DFT results

Zr3Ge3N8 [R-3m], C substituting for N (next to 3 Ge and 1 Zr), 1 in 16 / DFT-PBEsol / calculated widest gap near the Fermi level 0.960 eV / calculated gap between filled and empty levels 0.000 eV